Relaxed structures from a DFT study of Zn on Ga's site at the Ga core of the 30° Shockley partial in GaP (F-43m)

They can include metastable forms and reference structures, such as a clean host or a free molecule. Learned potentials proposed many of the starting structures, and made any amorphous part.

The defect in the dipole's cell (Ga287P288Zn, net moment 1 μB), relaxed in r2SCAN:
576
Lattice="20.6184 -18.908 0.9328 19.5518 18.908 -0.8187 0 0 15.4207" pbc="T T T"
P 12.017 9.044 -0.346
Ga 27.621 9.828 -0.274
P 16.536 5.893 -0.174
Ga 25.439 6.673 -0.19
P 18.741 9.031 -0.157
P 25.411 9.029 -0.198
Ga 14.263 9.824 -0.224
P 14.287 12.185 -0.204
P 21.071 2.739 -0.062
Ga 16.601 3.538 -0.108
Ga 23.286 3.527 -0.084
P 23.224 5.885 -0.141
Ga 18.766 6.673 -0.141
Ga 20.967 9.813 -0.15
P 20.97 12.173 -0.119
Ga 16.526 12.97 -0.129
Ga 23.189 12.957 -0.144
P 23.212 15.316 -0.074
P 16.598 15.332 -0.048
Ga 18.832 16.128 -0.02
P 12.474 -0.443 0.142
Ga 14.63 0.396 0.055
Ga 21.184 0.381 0.05
Ga 25.824 -2.758 0.238
Ga 12.495 -2.809 0.278
P 28.171 -6.675 0.388
P 30.434 -3.455 0.387
Ga 10.316 -6.06 0.451
Ga 30.414 -5.841 0.474
P 10.348 -3.745 0.457
P 8.071 -6.74 0.571
Ga 5.863 -2.792 0.688
Ga 32.722 -2.72 0.801
P 5.907 -0.415 0.822
Ga 3.757 0.421 0.926
P 39.629 -0.408 1.051
Ga 37.419 0.393 1.099
P 32.868 -0.36 1.207
P 4.059 2.77 1.154
Ga 6.329 3.541 1.218
P 6.386 5.902 1.318
Ga 33.166 3.611 1.442
P 33.201 5.958 1.478
Ga 8.641 6.661 1.5
P 9.215 -0.603 1.616
P 10.987 2.695 1.625
P 30.956 2.883 1.614
Ga 28.757 6.732 1.619
P 28.744 9.076 1.634
Ga 10.898 9.859 1.557
Ga 13.215 3.53 1.733
P 13.164 5.89 1.658
P 26.56 5.901 1.729
Ga 15.403 6.675 1.739
P 15.389 9.034 1.716
Ga 24.301 9.81 1.739
P 17.727 2.743 1.843
P 24.406 2.743 1.847
Ga 26.612 3.539 1.79
P 19.887 5.885 1.795
Ga 22.109 6.668 1.787
P 22.081 9.027 1.774
Ga 17.623 9.819 1.769
P 17.639 12.18 1.8
P 24.296 12.167 1.765
Ga 19.868 12.967 1.819
P 28.891 -0.398 1.902
Ga 19.951 3.528 1.855
P 19.922 15.328 1.899
Ga 22.146 16.127 1.883
P 15.654 -0.401 2.035
P 22.324 -0.408 1.981
Ga 11.306 0.373 1.995
Ga 17.866 0.39 1.995
Ga 24.534 0.384 1.952
P 18.009 -16.145 2.116
Ga 20.233 -15.348 2.085
P 20.233 -3.547 2.11
Ga 15.779 -2.759 2.134
Ga 22.457 -2.765 2.115
P 20.297 -12.986 2.163
Ga 15.866 -12.181 2.221
Ga 22.528 -12.2 2.174
P 15.869 -9.825 2.245
P 22.551 -9.838 2.202
Ga 24.787 -9.056 2.246
Ga 18.09 -9.045 2.203
P 18.067 -6.687 2.188
P 24.779 -6.694 2.221
Ga 20.292 -5.905 2.173
P 13.574 -3.562 2.223
P 26.975 -3.541 2.202
Ga 29.213 -2.725 2.237
Ga 30.95 0.618 2.232
Ga 13.613 -5.921 2.264
Ga 27.018 -5.904 2.289
Ga 9.191 -2.891 2.308
P 29.282 -9.867 2.391
Ga 11.419 -9.073 2.372
P 11.405 -6.724 2.4
P 31.537 -6.67 2.441
Ga 6.957 -5.963 2.512
Ga 33.792 -5.914 2.645
P 6.976 -3.611 2.562
Ga 7.213 0.389 2.63
P 33.841 -3.55 2.731
Ga 36.106 -2.785 2.819
P 2.728 -0.41 2.857
Ga 0.528 0.4 2.909
P 36.337 -0.422 3.02
Ga 34.145 0.36 3.104
P 7.5 2.708 3.134
P 34.25 2.753 3.321
Ga 32.098 6.725 3.425
Ga 9.78 3.444 3.478
P 9.776 5.833 3.459
P 29.861 6.017 3.543
P 12.017 9.04 3.512
Ga 29.887 3.693 3.553
Ga 12.015 6.662 3.561
Ga 14.261 9.823 3.63
Ga 27.632 9.833 3.581
P 14.352 2.74 3.704
P 27.731 2.753 3.706
P 16.531 5.884 3.682
P 23.231 5.888 3.714
Ga 18.763 6.669 3.714
Ga 25.447 6.68 3.662
P 18.743 9.029 3.698
P 25.418 9.037 3.656
Ga 20.97 9.816 3.705
P 14.281 12.189 3.653
P 20.982 12.178 3.735
Ga 16.523 12.966 3.73
Ga 23.205 12.967 3.71
Ga 27.808 0.369 3.846
P 21.078 2.741 3.792
Ga 16.591 3.526 3.751
Ga 23.292 3.528 3.77
P 16.579 15.328 3.817
P 23.26 15.332 3.778
Ga 18.816 16.125 3.839
P 19.009 -0.404 3.916
P 25.612 -0.411 3.915
Ga 14.477 0.39 3.933
Ga 21.217 0.385 3.902
P 21.332 -16.141 4.007
Ga 23.571 -15.343 4.02
Ga 19.116 -2.761 4.029
P 12.233 -0.419 4.04
Ga 16.906 -15.349 4.061
P 16.963 -12.984 4.131
P 23.642 -12.983 4.105
Ga 19.186 -12.197 4.098
P 19.2 -9.834 4.127
Ga 21.429 -9.051 4.126
P 21.412 -6.691 4.109
Ga 16.955 -5.907 4.117
Ga 23.645 -5.912 4.134
P 23.59 -3.553 4.063
P 16.902 -3.549 4.058
Ga 12.441 -2.772 4.138
Ga 25.822 -2.763 4.097
Ga 25.885 -12.202 4.169
P 25.917 -9.836 4.187
Ga 14.761 -9.05 4.184
P 14.739 -6.696 4.175
P 28.174 -6.671 4.243
P 30.443 -3.45 4.241
P 12.547 -9.842 4.268
Ga 28.163 -9.049 4.293
Ga 10.261 -5.901 4.315
Ga 30.419 -5.84 4.333
P 10.222 -3.511 4.327
P 8.062 -6.721 4.428
Ga 5.937 -2.792 4.537
P 6.185 -0.424 4.632
Ga 32.738 -2.745 4.659
Ga 3.936 0.394 4.748
Ga 31.014 0.617 4.727
P 39.581 -0.412 4.927
Ga 37.382 0.394 4.991
P 4.089 2.757 4.999
P 33.065 -0.418 5.057
Ga 6.347 3.529 5.059
P 6.395 5.896 5.162
Ga 33.192 3.611 5.27
P 33.211 5.958 5.331
Ga 8.645 6.66 5.348
P 30.997 2.865 5.429
Ga 10.897 9.859 5.413
P 10.944 2.671 5.505
P 13.152 5.872 5.518
Ga 28.756 6.733 5.494
P 28.744 9.077 5.498
Ga 13.195 3.505 5.598
Ga 26.611 3.54 5.62
P 19.887 5.885 5.649
P 26.558 5.902 5.585
Ga 15.395 6.664 5.593
Ga 22.11 6.668 5.639
P 15.386 9.025 5.567
P 22.079 9.025 5.629
Ga 17.622 9.813 5.622
Ga 24.298 9.806 5.594
P 24.29 12.162 5.627
P 29.077 -0.348 5.749
P 17.731 2.744 5.695
P 24.405 2.743 5.705
Ga 19.953 3.528 5.707
P 17.641 12.174 5.652
Ga 19.87 12.965 5.67
P 19.929 15.327 5.743
Ga 22.152 16.132 5.722
P 15.674 -0.406 5.832
Ga 17.879 0.39 5.816
Ga 24.522 0.384 5.834
Ga 20.225 -15.344 5.944
P 22.315 -0.408 5.855
P 17.999 -16.144 5.975
P 20.293 -12.983 6.019
Ga 22.524 -12.192 6.031
P 18.067 -6.686 6.048
Ga 20.291 -5.905 6.031
P 13.577 -3.567 6.044
P 20.232 -3.547 5.97
Ga 15.781 -2.764 5.974
Ga 22.456 -2.766 5.972
Ga 11.176 0.364 6.045
Ga 15.873 -12.179 6.074
P 15.871 -9.823 6.104
P 22.552 -9.831 6.057
Ga 18.092 -9.044 6.061
Ga 24.79 -9.049 6.103
P 24.787 -6.685 6.076
Ga 13.618 -5.925 6.103
Ga 27.029 -5.892 6.145
P 26.999 -3.524 6.054
Ga 29.243 -2.692 6.098
P 29.283 -9.868 6.245
Ga 11.419 -9.076 6.194
P 11.408 -6.729 6.191
P 31.533 -6.669 6.299
Ga 6.951 -5.973 6.38
Ga 9.158 -2.888 6.377
Ga 33.788 -5.918 6.512
P 6.951 -3.626 6.456
P 33.83 -3.554 6.597
P 2.762 -0.404 6.65
Ga 36.091 -2.778 6.689
Ga 0.556 0.4 6.723
Ga 7.082 0.407 6.684
P 36.279 -0.409 6.918
Ga 34.078 0.422 7.019
P 7.462 2.735 7.011
P 9.156 -0.597 7.062
P 34.244 2.786 7.184
Ga 9.756 3.463 7.347
P 9.767 5.845 7.317
Ga 32.094 6.732 7.274
Ga 29.897 3.591 7.379
P 29.88 5.949 7.392
Ga 12.011 6.666 7.417
P 12.016 9.041 7.366
Ga 27.621 9.828 7.436
P 16.535 5.894 7.537
Ga 25.439 6.672 7.517
P 25.411 9.028 7.512
Ga 14.264 9.817 7.482
P 14.29 12.176 7.504
P 14.375 2.74 7.557
P 21.072 2.739 7.648
P 27.718 2.77 7.556
Ga 16.6 3.539 7.602
Ga 23.287 3.528 7.624
P 23.224 5.885 7.569
Ga 18.766 6.673 7.569
P 18.74 9.031 7.555
Ga 20.966 9.813 7.561
P 20.969 12.173 7.593
Ga 16.527 12.966 7.58
Ga 23.188 12.957 7.566
P 23.212 15.317 7.638
Ga 27.91 0.42 7.65
P 16.598 15.327 7.663
Ga 18.834 16.126 7.688
P 18.97 -0.402 7.777
P 25.692 -0.399 7.753
Ga 14.628 0.396 7.765
Ga 21.186 0.381 7.762
P 21.341 -16.142 7.854
Ga 16.913 -15.345 7.924
Ga 23.58 -15.346 7.864
P 16.886 -3.544 7.915
P 23.597 -3.546 7.914
Ga 19.104 -2.759 7.884
Ga 25.83 -2.758 7.943
P 12.473 -0.443 7.852
P 16.965 -12.981 7.989
P 23.645 -12.985 7.951
Ga 19.188 -12.195 7.956
Ga 25.89 -12.212 8.018
P 19.204 -9.833 7.983
P 25.918 -9.843 8.04
Ga 14.751 -9.047 8.039
Ga 21.432 -9.049 7.983
P 14.725 -6.689 8.033
P 21.418 -6.688 7.964
Ga 16.944 -5.903 7.973
Ga 23.65 -5.907 7.987
Ga 12.494 -2.809 7.989
P 12.528 -9.821 8.122
Ga 28.161 -9.054 8.148
P 28.171 -6.675 8.099
P 30.427 -3.455 8.108
Ga 10.316 -6.059 8.162
Ga 30.414 -5.844 8.196
P 10.347 -3.745 8.168
P 8.07 -6.739 8.282
Ga 5.863 -2.792 8.399
Ga 32.715 -2.758 8.542
P 5.907 -0.414 8.533
Ga 3.757 0.421 8.638
P 39.639 -0.411 8.769
Ga 37.433 0.39 8.833
P 32.921 -0.389 8.921
P 4.059 2.769 8.865
Ga 6.328 3.54 8.929
P 6.385 5.901 9.029
Ga 33.195 3.618 9.144
P 33.205 5.962 9.184
Ga 8.64 6.66 9.21
P 9.215 -0.603 9.326
P 10.987 2.695 9.336
P 30.975 2.901 9.337
Ga 28.758 6.73 9.323
P 28.745 9.075 9.343
Ga 10.896 9.862 9.269
Ga 13.215 3.53 9.444
P 13.163 5.891 9.37
P 26.56 5.903 9.438
P 15.386 9.038 9.428
Ga 24.299 9.81 9.448
Ga 26.608 3.544 9.489
P 19.885 5.886 9.505
Ga 15.402 6.678 9.45
Ga 22.108 6.67 9.496
P 22.08 9.028 9.485
Ga 17.621 9.821 9.479
P 17.635 12.181 9.512
P 24.295 12.167 9.476
Ga 19.864 12.966 9.53
P 17.726 2.744 9.553
P 24.406 2.743 9.555
Ga 19.949 3.529 9.563
P 19.918 15.328 9.611
Ga 22.142 16.126 9.594
P 15.652 -0.401 9.745
P 22.33 -0.407 9.69
P 28.926 -0.411 9.659
Ga 11.306 0.373 9.706
Ga 17.864 0.39 9.704
Ga 24.543 0.384 9.659
P 18.014 -16.146 9.829
Ga 20.237 -15.348 9.797
P 20.235 -3.546 9.819
Ga 15.779 -2.759 9.844
Ga 22.46 -2.765 9.823
Ga 30.989 0.619 9.761
P 20.298 -12.986 9.874
Ga 15.872 -12.178 9.93
Ga 22.529 -12.2 9.885
P 22.55 -9.838 9.912
Ga 18.092 -9.043 9.913
P 18.069 -6.686 9.898
P 24.778 -6.694 9.93
Ga 20.293 -5.904 9.883
P 13.574 -3.562 9.933
P 26.969 -3.54 9.907
P 15.87 -9.823 9.954
Ga 24.787 -9.057 9.956
Ga 13.614 -5.921 9.973
Ga 27.016 -5.906 10.002
Ga 9.19 -2.891 10.019
Ga 29.217 -2.764 9.991
P 29.281 -9.869 10.103
Ga 11.419 -9.073 10.081
P 11.405 -6.724 10.109
P 31.537 -6.671 10.155
Ga 6.956 -5.962 10.222
Ga 33.795 -5.901 10.348
P 6.975 -3.61 10.273
Ga 7.213 0.389 10.341
P 33.829 -3.564 10.446
Ga 36.073 -2.802 10.524
P 2.731 -0.411 10.571
Ga 0.531 0.397 10.627
P 36.322 -0.431 10.736
Ga 34.143 0.387 10.845
P 7.5 2.708 10.844
P 34.263 2.772 11.031
Ga 32.101 6.726 11.133
Ga 9.78 3.445 11.188
P 9.776 5.833 11.17
P 12.016 9.043 11.223
Ga 29.864 3.696 11.261
P 29.862 6.017 11.25
Ga 12.014 6.666 11.272
Ga 14.258 9.836 11.343
Ga 27.632 9.834 11.288
P 14.352 2.74 11.414
P 27.715 2.765 11.417
P 16.529 5.887 11.393
P 23.229 5.889 11.422
Ga 18.762 6.671 11.425
Ga 25.444 6.682 11.371
P 18.741 9.031 11.409
P 25.417 9.039 11.365
Ga 20.968 9.817 11.416
P 14.273 12.199 11.368
P 20.98 12.179 11.446
Ga 16.513 12.973 11.441
Ga 23.203 12.967 11.42
P 21.076 2.741 11.5
Ga 16.59 3.528 11.461
Ga 23.288 3.53 11.477
P 16.566 15.333 11.527
P 23.257 15.332 11.489
Ga 18.802 16.123 11.549
P 19.006 -0.404 11.623
P 25.617 -0.411 11.624
Ga 14.476 0.391 11.643
Ga 21.213 0.384 11.606
Ga 27.803 0.394 11.567
P 21.332 -16.143 11.72
Ga 23.57 -15.345 11.732
Ga 19.116 -2.761 11.738
Ga 16.92 -15.341 11.774
P 16.967 -12.978 11.843
P 23.64 -12.985 11.816
Ga 19.189 -12.193 11.81
P 19.201 -9.832 11.838
Ga 21.43 -9.05 11.837
P 21.412 -6.69 11.819
Ga 16.955 -5.907 11.827
Ga 23.645 -5.912 11.844
P 23.589 -3.552 11.773
P 16.903 -3.549 11.768
Ga 12.441 -2.772 11.848
Ga 25.822 -2.768 11.808
P 12.232 -0.419 11.75
Ga 25.882 -12.206 11.879
P 25.913 -9.841 11.898
Ga 14.761 -9.05 11.894
P 14.739 -6.696 11.885
P 30.432 -3.465 11.941
P 12.547 -9.842 11.977
Ga 28.156 -9.055 12.003
P 28.166 -6.683 11.953
Ga 10.261 -5.901 12.025
Ga 30.401 -5.83 12.039
P 10.223 -3.511 12.037
P 8.062 -6.72 12.137
Ga 5.935 -2.792 12.247
P 6.186 -0.425 12.343
Zn 32.704 -2.767 12.359
Ga 3.938 0.393 12.46
P 39.573 -0.413 12.639
P 33.022 -0.426 12.742
Ga 37.369 0.389 12.706
Ga 30.995 0.635 12.663
P 4.09 2.756 12.71
Ga 6.347 3.529 12.77
P 6.396 5.896 12.873
Ga 33.202 3.62 12.982
P 33.208 5.964 13.043
P 30.982 2.906 13.143
Ga 8.646 6.662 13.058
Ga 10.897 9.87 13.122
P 10.945 2.671 13.216
P 13.152 5.874 13.229
Ga 28.753 6.737 13.203
P 28.743 9.08 13.205
Ga 13.195 3.507 13.309
Ga 26.597 3.549 13.338
P 26.554 5.908 13.294
Ga 15.394 6.669 13.304
Ga 22.109 6.668 13.35
P 15.383 9.031 13.279
P 22.079 9.025 13.339
Ga 17.619 9.817 13.333
Ga 24.298 9.806 13.304
P 24.29 12.161 13.336
P 17.731 2.744 13.405
P 24.397 2.743 13.412
Ga 19.953 3.528 13.417
P 19.887 5.886 13.358
P 17.638 12.177 13.362
Ga 19.867 12.966 13.381
Ga 22.148 16.132 13.432
P 15.674 -0.406 13.542
P 29.032 -0.367 13.47
Ga 17.879 0.389 13.525
Ga 24.507 0.384 13.536
P 19.923 15.328 13.453
P 22.305 -0.41 13.558
P 17.999 -16.146 13.689
Ga 20.224 -15.346 13.657
P 20.292 -12.984 13.73
Ga 22.523 -12.194 13.742
Ga 20.291 -5.906 13.742
P 20.231 -3.548 13.681
Ga 15.781 -2.764 13.684
Ga 22.454 -2.767 13.682
Ga 15.873 -12.176 13.786
P 15.87 -9.822 13.815
P 22.55 -9.832 13.768
Ga 24.788 -9.051 13.813
Ga 18.092 -9.043 13.771
P 18.066 -6.685 13.758
P 24.784 -6.687 13.787
Ga 13.618 -5.925 13.813
P 13.577 -3.567 13.754
P 26.986 -3.526 13.77
Ga 29.24 -2.729 13.786
Ga 11.177 0.364 13.756
Ga 11.42 -9.077 13.904
P 11.408 -6.729 13.901
Ga 27.025 -5.895 13.853
P 29.284 -9.867 13.954
P 31.536 -6.661 14.003
Ga 6.95 -5.973 14.089
Ga 9.158 -2.888 14.087
Ga 33.787 -5.877 14.227
P 6.951 -3.626 14.166
P 33.824 -3.529 14.302
Ga 36.062 -2.784 14.406
P 2.762 -0.404 14.359
Ga 0.555 0.399 14.43
Ga 7.083 0.407 14.395
P 36.236 -0.405 14.617
Ga 34.022 0.445 14.715
P 7.462 2.736 14.721
P 9.157 -0.597 14.773
P 34.235 2.8 14.903
P 9.768 5.846 15.027
Ga 32.091 6.732 14.991
Ga 9.757 3.464 15.057
Ga 29.878 3.606 15.117
P 29.872 5.959 15.101
Ga 12.011 6.668 15.127
P 14.375 2.74 15.267
P 27.703 2.772 15.263
Ga 27.863 0.419 15.368
P 18.969 -0.403 15.487
P 25.657 -0.401 15.454
P 21.341 -16.143 15.565
Ga 16.907 -15.341 15.634
Ga 23.579 -15.346 15.575
P 16.886 -3.544 15.626
P 23.593 -3.548 15.628
Ga 19.103 -2.76 15.595
P 16.963 -12.979 15.7
P 23.645 -12.986 15.662
Ga 19.186 -12.194 15.667
Ga 25.89 -12.212 15.727
P 19.203 -9.833 15.694
Ga 21.431 -9.05 15.694
P 14.724 -6.689 15.744
P 21.416 -6.689 15.675
Ga 16.944 -5.904 15.684
Ga 23.648 -5.909 15.699
P 12.527 -9.821 15.834
P 25.918 -9.843 15.75
Ga 14.75 -9.047 15.751
Ga 28.162 -9.053 15.856
